First-principles data

DFT (r2SCAN) predicts that rhombohedral Zn3Al2S5Se (No. 146) has a lowest optical phonon at the zone centre (negative if imaginary) of 79.18 cm⁻¹, a mean electronic relative permittivity of 5.070, a long-wavelength refractive index (mean over directions) of 2.252 and a birefringence (extraordinary less ordinary index) of 0.011. DFT-PBEsol gives monoclinic Cr2Ta2C3 (No. 12) (+3% biaxial strain in the (010) plane) a lowest optical phonon at the zone centre (negative if imaginary) of 120.2 cm⁻¹. MACE-MPA-0 (machine-learned potential) predicts that Sr8RuIr3 (Pm-3m) has a lowest optical phonon at the zone centre (negative if imaginary) of 24.12 cm⁻¹. HSE06+D3 predicts that monoclinic SrOBr (No. 12) has a lowest optical phonon at the zone centre (negative if imaginary) of 58.39 cm⁻¹. DFT-PBEsol predicts that tetragonal ordered In0.5Ga0.5BN2 (No. 121) has a lowest optical phonon at the zone centre (negative if imaginary) of 205.2 cm⁻¹, a mean electronic relative permittivity of 6.377, a long-wavelength refractive index (mean over directions) of 2.525 and a birefringence (extraordinary less ordinary index) of 0.114. PET-OMAD-S (machine-learned potential) gives rhombohedral CaLaBiTe (No. 160) a lowest optical phonon at the zone centre (negative if imaginary) of 80.57 cm⁻¹. hybrid DFT (HSE06) gives orthorhombic Cs2H2FI3 (No. 42) a lowest optical phonon at the zone centre (negative if imaginary) of -34.61 cm⁻¹. SevenNet-0 (machine-learned potential) gives NaAcPH (P4/nmm) a lowest optical phonon at the zone centre (negative if imaginary) of 73.57 cm⁻¹. DFT-PBEsol predicts that tetragonal Li2CN2 (No. 139) has a lowest optical phonon at the zone centre (negative if imaginary) of 282.7 cm⁻¹, a mean lattice thermal conductivity at 300 K of 14.64 W/(m K), a lattice thermal conductivity across the c axis at 300 K of 15.43 W/(m K), a lattice thermal conductivity along the c axis at 300 K of 13.06 W/(m K) and a mean lattice thermal conductivity at 300 K with a single isotope of each element of 14.91 W/(m K). DFT (r2SCAN) gives CsHO (Cmc21) (+3% biaxial strain in the (001) plane, other dimensions held) a lowest optical phonon at the zone centre (negative if imaginary) of 44.91 cm⁻¹, a mean electronic relative permittivity of 2.671 and a long-wavelength refractive index (mean over directions) of 1.634. DFT (r2SCAN) gives 2H-SiC a lowest optical phonon at the zone centre (negative if imaginary) of 271.4 cm⁻¹, a mean lattice thermal conductivity at 300 K of 470.9 W/(m K), a lattice thermal conductivity across the c axis at 300 K of 492.6 W/(m K), a lattice thermal conductivity along the c axis at 300 K of 427.4 W/(m K) and a mean lattice thermal conductivity at 300 K with a single isotope of each element of 531.9 W/(m K). Experimentally, SiC (6H, P63mc) has a thermal conductivity of 273 W/(m K) (single crystal, along c, 300 K, semi-insulating). Experimentally, SiC (phase not stated) has a thermal conductivity of 4.9 W/(cm K) (approximate). Experimentally, SiC (α, P63mc) has a thermal conductivity of 490 W/(m K) (in the basal plane). DFT-PBEsol predicts that tetragonal SbSO (No. 139) (+2% uniaxial strain along [110], other dimensions held) has a lowest optical phonon at the zone centre (negative if imaginary) of -78.80 cm⁻¹. r2SCAN+D3(BJ) gives C3FN (P21/m) a lowest optical phonon at the zone centre (negative if imaginary) of 59.13 cm⁻¹. hybrid DFT (HSE06) gives cubic HfPtZn2 (No. 225) a lowest optical phonon at the zone centre (negative if imaginary) of 75.42 cm⁻¹. PET-OMat-S (machine-learned potential) predicts that orthorhombic Ti6HfNb2In3 (No. 65) has a lowest optical phonon at the zone centre (negative if imaginary) of 48.84 cm⁻¹. DFT-PBEsol gives monoclinic LiAuO2 (No. 12) a lowest optical phonon at the zone centre (negative if imaginary) of -111.7 cm⁻¹, a mean electronic relative permittivity of 5.905, an onset of strong absorption (10 per μm) of 2.076 eV, a reflectance at 589 nm of 27.95 %, a refractive index at 589 nm of 3.151 and an extinction coefficient at 589 nm of 0.511. DFT-PBEsol gives hexagonal Ti2S (No. 194) a lowest optical phonon at the zone centre (negative if imaginary) of 110.6 cm⁻¹. DFT-PBEsol predicts that tetragonal Ti4Mn (No. 87) (on the lattice of Ti4Mo) has a lowest optical phonon at the zone centre (negative if imaginary) of 49.43 cm⁻¹. DFT-PBEsol predicts that B2 IrAl (No. 221) (-2.25% uniaxial strain along [001]) has a lowest optical phonon at the zone centre (negative if imaginary) of 297.2 cm⁻¹. DFT-PBEsol predicts that tetragonal ordered HfSiSe0.5S0.5 (No. 99) has a lowest optical phonon at the zone centre (negative if imaginary) of 98.25 cm⁻¹. PET-MAD-S 1.6+D3(BJ) (machine-learned potential) gives rhombohedral Mg2CdHg4S7 (No. 160) a lowest optical phonon at the zone centre (negative if imaginary) of 15.89 cm⁻¹. rVV10 gives rhombohedral Ba2IrNi (No. 160) a lowest optical phonon at the zone centre (negative if imaginary) of 54.81 cm⁻¹. DFT (r2SCAN) predicts that orthorhombic Al5NP4 (No. 44) has a lowest optical phonon at the zone centre (negative if imaginary) of 116.9 cm⁻¹, a mean lattice thermal conductivity at 300 K of 26.68 W/(m K) and a mean lattice thermal conductivity at 300 K with a single isotope of each element of 26.68 W/(m K). PET-MAD-S 1.6 (machine-learned potential) predicts that tetragonal ordered In0.5Al0.5Si (No. 123) has a lowest optical phonon at the zone centre (negative if imaginary) of 57.26 cm⁻¹.